Simulation summary

## adsorbate-free Ir(111), band of the Ir-Si stretch of Si bonded to three C and Ir (mixed with the skeletal bend at Si bonded to three C and Ir; one mode per cell) at the reacting site before the step Cl* + SiMe3* → SiMe3Cl (earlier: SiMe3Cl dissociates at its bond to Cl), slab model with a cell area of 1.0 nm²
r²SCAN+rVV10 results
average bond length for the stretching mode: 2.411 angstrom
Cartesian interatomic force constant along the bond: 5.5 eV/Å²
proportion of the band due to the named motion: 52 %

## one F atom replacing one O atom in amorphous In-Ga-Zn oxide (In:Ga:Zn atomic ratio 3:2:1), In–O bond distances of 2.08, 2.13 and 2.27 Å at this oxygen site before the defect is introduced
HSE06 (relaxed in HSE06) results
remark: a learned potential made the glass; not checked against measurements; one site in one model
Fermi level, counted upwards from the conduction band minimum, at which the ion takes two electrons and parts into a neutral O vacancy and a distant ion (charge +1): 0.60 eV